{"formula": "AuInTe2", "sg": "I-42m", "xc": "r2SCAN+rVV10", "shear modulus [GPa]": 9, "Young's modulus [GPa]": 24}
{"formula": "Na2HgO2", "sg": "I4/mmm, no. 139", "xc": "r2SCAN", "shear modulus [GPa]": 25, "Young's modulus [GPa]": 64}
{"formula": "SmCu2Si2", "sg": "I4/mmm", "xc": "r2SCAN", "shear modulus [GPa]": 81, "Young's modulus [GPa]": 199}
{"formula": "Ti3ReTc2", "sg": "P4/mmm, no. 123", "xc": "r2SCAN", "shear modulus [GPa]": 76, "Young's modulus [GPa]": 204}
{"formula": "PbMg24Ni7O32", "sg": "Pm-3m, no. 221", "xc": "r2SCAN+U", "shear modulus [GPa]": 118, "Young's modulus [GPa]": 288}
{"formula": "HfTaSe", "sg": "P4/nmm", "xc": "r2SCAN+rVV10", "shear modulus [GPa]": 53, "Young's modulus [GPa]": 130}
{"formula": "Ti5VC3", "sg": "C2/m, no. 12", "xc": "r2SCAN", "shear modulus [GPa]": 120, "Young's modulus [GPa]": 301}
{"formula": "La2IrGa", "sg": "P21/m, no. 11", "xc": "r2SCAN+rVV10", "shear modulus [GPa]": 19, "Young's modulus [GPa]": 51}
{"formula": "Pb2TmSbO6", "sg": "C2/c, no. 15", "xc": "r2SCAN", "shear modulus [GPa]": 66, "Young's modulus [GPa]": 169}
{"formula": "Ta3W2", "sg": "I4/mmm, no. 139", "xc": "r2SCAN", "shear modulus [GPa]": 64, "Young's modulus [GPa]": 177, "observed": "Ta0.6W0.4 (alloy, Im-3m): Young's modulus = 290 GPa (polycrystal, powder metallurgy, read from smoothed curve)"}
{"formula": "BiAuO2", "sg": "C2/c, no. 15", "xc": "r2SCAN", "shear modulus [GPa]": 17, "Young's modulus [GPa]": 45}
{"formula": "LaFeSi2", "sg": "Cmcm, no. 63", "xc": "r2SCAN", "shear modulus [GPa]": 69, "Young's modulus [GPa]": 166}
{"formula": "TiW31", "sg": "Fm-3m, no. 225", "xc": "r2SCAN", "shear modulus [GPa]": 157, "Young's modulus [GPa]": 404}
{"formula": "Ag8Cd15Al8RhO32", "sg": "I-4", "xc": "r2SCAN", "shear modulus [GPa]": 20, "Young's modulus [GPa]": 57}
{"formula": "InF3", "sg": "Cmcm, no. 63", "xc": "r2SCAN", "shear modulus [GPa]": 23, "Young's modulus [GPa]": 52}
{"formula": "Sr3Al2N4", "sg": "Pnna", "xc": "r2SCAN+rVV10", "shear modulus [GPa]": 50, "Young's modulus [GPa]": 129}